DFT results

At the optB86b-vdW on r²SCAN geometries level, Rh in solid solution in ZrC in No. 225 (Δμi ≤ 0 and vacancy E_f ≥ 0 as the only bounds on the rich limits, no limits from other compounds) (remark: the same calculation in r2SCAN missed its lab check) shows an equilibrium activation energy of diffusion by C vacancies, from its most stable site (Zr-rich) of 2.39 eV and an equilibrium activation energy of diffusion by C vacancies, from its most stable site (C-rich) of 5.44 eV.